Calculated properties

Formula  Space group  Case  Functional  Remark  Result
CaSi(BO3)2  R-3  La on Ca's site, in the growth that favours it most  r2SCAN with HSE06 band edges  -  midgap formation energy 0.20 eV
rutile GeO₂  P4₂/mnm, No. 136  oxygen divacancy  HSE  at or just beyond a band edge in HSE06  (2-/0) level relative to the valence band maximum 4.00 eV; (2-/0) level's depth below the conduction band minimum -0.27 eV